formula, symmetry, case, functional, surface energy [J/m²]
YOF (yttrium oxyfluoride), C2/c, (110)-oriented surface, r2SCAN meta-GGA, 1.06